DFT (PBEsol) predicts that Cu1 O4 Sc2 (space group I4/mmm) has a density of 4.939 g/cm³, a mean distance to the nearest neighbour of 1.994 Å, a lattice constant a of 3.684 Å, a lattice constant c of 10.77 Å and a mean distance from the Sc site to its 8 nearest neighbours of 2.297 Å. r2SCAN meta-GGA gives ordered Ga0.375Al0.625As (space group Cm) (Cm order with 58% unlike pairs) an energy relative to the Cm order with 50% unlike pairs of 0.472 meV/atom. MGGAC gives C2 Cl1 N1 O1 (space group P-1) (at 1 GPa) a computed band gap of 3.98 eV. r2SCAN meta-GGA gives Cr3 Ni1 Si4 (space group R3) (remark: doubtful: it includes the strain energy of another functional's geometry) a formation energy of -0.18 eV/atom. DFT (PBEsol) gives Mn5 Ta4 Ti1 (space group P4/mmm) (remark: without LO-TO splitting) a highest zone-center phonon of 330 cm-1. HSE06 hybrid DFT predicts that Al2 Mo4 Nb3 (space group P-3m1) (-3% uniaxial strain along [1-100]) (remark: doubtful: the k-mesh, or the interpolation on it, may be too coarse) has a density of states within about 0.2 eV of the Fermi level of 0.405 states/eV per atom. DFT (PBEsol) gives Mo9 Ta3 W4 (space group Pm-3m) (+0.8% biaxial strain in the (110) plane) a density of states within about 0.4 eV of the Fermi level of 0.454 states/eV per atom, an energy relative to the unstrained cell of 2.437 meV/atom and a mean in-plane stress, positive in tension of 3.397 GPa. vdW-DF3-opt1 predicts that Cu6 In1 O8 (space group Fm-3m) has a density of states within about 0.4 eV of the Fermi level of 0.448 states/eV per atom. PET-OMat-S (machine-learned potential) predicts that double perovskite Ba2MnMoO6 has a longitudinal speed of sound in a polycrystal of 5.696 km/s, a transverse speed of sound in a polycrystal of 3.150 km/s and an elastic Debye temperature of 431.1 K. DFT (PBEsol) gives P1 Se5 W1 (space group C2/c) a density of states within about 0.4 eV of the Fermi level of 0.454 states/eV per atom. r2SCAN meta-GGA predicts that ordered Sn0.5Ge0.5Si2C2 (space group Cm) (at 6 GPa) has a lattice constant a of 17.19 Å, a lattice constant b of 3.220 Å, a lattice constant c of 4.735 Å, a density of 4.625 g/cm³, a mean distance to the nearest neighbour of 1.942 Å and a shortest distance from Si to its first shell of neighbours of 1.842 Å. r2SCAN meta-GGA predicts that Os4 Pd5 (space group I4/mmm) has a density of states within about 0.2 eV of the Fermi level of 1.056 states/eV per atom, a shear modulus (Hill average) of 119.8 GPa, a Young's modulus (Hill average) of 311.7 GPa, an elastic constant C11 of 391.6 GPa, an elastic constant C12 of 172.0 GPa and an elastic constant C13 of 202.1 GPa. evGW0@r2SCAN predicts that P1 S2 Sc1 Se2 (space group P1) has a computed band gap of 2.42 eV. MACE-MPA-0 (machine-learned potential) gives Ca2 Ni1 O6 Pt1 (space group R-3) a lowest optical phonon at the zone centre (negative if imaginary) of -62.25 cm⁻¹. SCAN gives Zr3SSe3Te2 (space group P3m1) (-2.4% biaxial strain in the (0001) plane) a computed band gap of 0.00 eV. LAK gives KScNb2O6 (space group I-42m) a density of states within about 0.2 eV of the Fermi level of 0.614 states/eV per atom. DFT (PBEsol) gives Cu2 Hf1 Pd1 Sc2 Zn3 (space group Amm2) (+1.5% biaxial strain in the (001) plane) a density of states within about 0.2 eV of the Fermi level of 0.764 states/eV per atom, an energy relative to the unstrained cell of 3.483 meV/atom and a mean in-plane stress, positive in tension of 2.188 GPa. r2SCAN meta-GGA predicts that Zr2NiAs2 (space group P63/mmc) has an elastic constant C33 of 174.1 GPa, an elastic constant C44 of 93.56 GPa, a Poisson's ratio (Hill average) of 0.284, a longitudinal speed of sound in a polycrystal of 5.758 km/s, a transverse speed of sound in a polycrystal of 3.161 km/s and an elastic Debye temperature of 403.9 K. DFT (PBEsol) predicts that Ba6MgCu (space group I4/mmm) has an elastic constant C33 of 20.92 GPa, an elastic constant C44 of 9.24 GPa, a Poisson's ratio (Hill average) of 0.223, a longitudinal speed of sound in a polycrystal of 2.402 km/s, a transverse speed of sound in a polycrystal of 1.435 km/s and an elastic Debye temperature of 132.2 K. DFT (PBEsol) gives H1 I1 Na2 (space group P4/mmm) an elastic constant C13 of 6.47 GPa, an elastic constant C33 of 38.55 GPa, an elastic constant C44 of 7.12 GPa, a median energy of the optical transitions of 6.108 eV, a Poisson's ratio (Hill average) of 0.253 and a longitudinal speed of sound in a polycrystal of 3.413 km/s. r2SCAN meta-GGA predicts that Br6 Cs1 Ru1 Tl1 (space group I-4m2) has a volume of 32.2 Å³/atom. r2SCAN meta-GGA predicts that Fe3 In1 (space group Fm-3m) (remark: without LO-TO splitting) has a highest zone-center phonon of 257 cm-1. HSE06 hybrid DFT gives Mg3TeSe2 (space group Immm) (+2% biaxial strain in the (010) plane, other dimensions held) a mean distance to the nearest neighbour of 2.764 Å, a shortest distance from Se to its first shell of neighbours of 2.737 Å and a longest distance from Se to its first shell of neighbours of 2.865 Å. r2SCAN meta-GGA gives Hf2MnCo3 (space group R-3m) (remark: doubtful) a bulk modulus of 161 GPa. DFT-LDA predicts that As2 Cd1 (space group I4_122) (+2% biaxial strain in the (110) plane, other dimensions held) has an energy relative to the unstrained cell of 7.434 meV/atom and a mean in-plane stress, positive in tension of 2.412 GPa. HSE06 hybrid DFT predicts that InAlPSb (space group Pmmm) has a density of states within about 0.2 eV of the Fermi level of 0.395 states/eV per atom. rVV10 gives C8H12Se4 (space group P-1) a density of 2.454 g/cm³, a mean distance to the nearest neighbour of 1.295 Å, a lattice constant a of 6.547 Å, a lattice constant b of 6.781 Å, a lattice constant c of 7.940 Å and a mean distance from the Se site to its first shell of neighbours of 1.657 Å. DFT (PBEsol) gives Mg3Sn3Se2Te4 (space group C2/m) (+2% uniaxial strain along [001]) a volume of 27.3 Å³/atom. PBEsol+D3(BJ) predicts that La1 O1 S1 (space group Cmce) (-2.4% biaxial strain in the (010) plane) has an electron effective mass of 0.61 m_e. DFT (PBEsol) predicts that Ta3NbMo2 (space group I4/mmm) (I4/mmm order with 67% unlike pairs) has a density of states within about 0.4 eV of the Fermi level of 0.975 states/eV per atom and an energy relative to the P4/mmm order of 8.420 meV/atom. r2SCAN meta-GGA predicts that BaMg2Ni3 (space group P4/mmm) has a formation energy of 0.18 eV/atom. r2SCAN meta-GGA gives Ge2 O6 Sn1 Zn1 (space group R3) (R3 order with 58% unlike pairs) a lattice constant a of 5.323 Å, a lattice constant c of 13.57 Å, a density of 6.365 g/cm³ and a mean distance to the nearest neighbour of 1.962 Å.